First-principles data

Compound, Space group, Method, Mean atomic volume [Å^3/atom]
WPd2Se6, "C2/m, no. 12", rVV10, 21.8